DFT results

Task: estimate the the study of a defect (r2SCAN+rVV10, against HSE06's band edges, with one trapped carrier's self-interaction removed) result for interstitial H in TaNbV2O10 (P21/c).
Answer: ΔE_f of the defect at midgap under optimal growth conditions for its formation -0.89 eV

Q: What does r2SCAN+rVV10 give for orthorhombic NaO3Pa (Pnma)?
A: The mass density is 7.02 g/cm^3, the signed distance to the hull of all other phases (positive above) is 21 meV per atom and the E_coh per atom is 6.64 eV per atom.

Task: estimate the r2SCAN meta-GGA result for orthorhombic FHfN (Fdd2).
Answer: volume per atom 12.2 A^3/atom

Q: What does r2SCAN+rVV10 give for tetragonal MoTh2 (I4/mcm)?
A: The mass density is 11.83 g/cm^3, the signed distance to the hull of all other phases (positive above) is 228 meV per atom, the E_coh per atom is 6.01 eV per atom and the density of states at the Fermi energy is 1.29 per eV per atom.

Task: estimate the r2SCAN+U result for MoTeO6 (R-3).
Answer: computed smallest valence-to-conduction band separation at the same k-point 2.55 eV

Task: estimate the r2SCAN meta-GGA result for a neutral vacancy on the F sublattice (V_F) in tetragonal sodium bismuth fluoride (P4/mmm).
Answer: vacancy formation energy of the most electronegative element 5.20 eV and ΔM_tot per vacancy 1 μB

Q: What does r2SCAN+rVV10 give for cubic In8Pt3 (Pm-3m)?
A: The E_f is -0.44 eV per atom.

Q: What does VASP (PBEsol with hybrid band edges) give for BAs with 10^18.87 beryllium dopant atoms per cubic centimetre, synthesized at 900 °C with the anion share set to 0.33 (remark: an upper limit)?
A: The compensating charge density (log10 of the value in cm⁻³) is 12.

Q: What does r2SCAN meta-GGA give for tetragonal CdPd2Yb2 (P4/mbm)?
A: The mass density is 10.28 g/cm^3, the signed distance to the hull of all other phases (positive above) is 5 meV per atom, the E_coh per atom is 3.41 eV per atom and the density of states at the Fermi energy is 0.98 per eV per atom.

Task: estimate the r2SCAN meta-GGA result for monoclinic CsF7Sb2 (C2/c).
Answer: mass density 4.62 g/cm^3, signed distance to the hull of all other phases (positive above) -9 meV per atom and E_coh per atom 3.85 eV per atom

Task: estimate the r2SCAN+rVV10 result for the B1 yttrium monoselenide (100) surface.
Answer: surface energy 0.63 J/m2

Q: What does HSE (25% exact exchange in Si, 33% in Ge) defect energies in mass action give for gallium-doped germanium grown at 600 °C with a dopant concentration of 10^20.11 cm⁻³ (remark: in holes, at the solubility limit)?
A: The log10 of the doping limit in cm⁻³ is 20.46.

Task: estimate the r2SCAN meta-GGA result for tetragonal zirconium silicon selenide (P4/nmm).
Answer: net spin moment 0.00 μ_B/atom

Task: estimate the r2SCAN meta-GGA result for tetragonal CaIr2Si2 (I4/mmm).
Answer: computed band-gap energy 0.00 eV

Task: estimate the r2SCAN meta-GGA result for Pb3ZnGe4SiO14 (P3).
Answer: volume per atom 13.4 A^3/atom

Q: What does r2SCAN meta-GGA give for monoclinic CaO9P2S (P2_1)?
A: The E_f is -2.23 eV per atom.

Task: estimate the r2SCAN meta-GGA result for orthorhombic Bi2PPbPd4 (Imm2).
Answer: net spin moment 0.00 μ_B/atom

Q: What does DFT (PBE) give for the tetragonal B2Nb3 (201) surface (P4/mbm)?
A: The work function Φ is 4.20 eV.
In the lab, B2Nb3 (P4/mbm) shows a work function of 3.35 eV (extrapolated to 0 K from linear high-temperature dependence).

Q: What does r2SCAN meta-GGA give for cubic NiRuY2 (Pm-3m)?
A: The net spin moment is 0.01 μ_B/atom.

Q: What does r2SCAN meta-GGA give for PrNiSb (P63/mmc) (remark: 4f moments left out)?
A: The net spin moment is 0.00 μ_B/atom.

Task: estimate the r2SCAN meta-GGA result for the orthorhombic BMnW (100) surface (Pnma).
Answer: surface energy 3.35 J/m2

Task: estimate the r2SCAN+rVV10 result for the cubic PdTl2 (110) surface (Fm-3m).
Answer: work function Φ 4.08 eV

Q: What does r2SCAN meta-GGA give for tetragonal BiF4Tl (P4/mmm)?
A: The E_f is -2.36 eV per atom.

Q: What does r2SCAN+rVV10 give for monoclinic ClCu2P2 (P2_1/c)?
A: The volume per atom is 16.8 A^3/atom.